Calculated properties

compound	space group	system	theory	e²qQ/h of ²⁷Al [MHz]	N↑ − N↓ in the atom's Voronoi cell [electrons]
alpha-aluminum(III) oxide	R-3c	Rh(Al), charge -1, spin 1/2, about C1 symmetry, nucleus: Al with 6 O at 1.82 to 2.03 Å, 2.76 Å from the atom with the most spin	DD-PBE0 on HSE06 geometries	-1.93	-0.002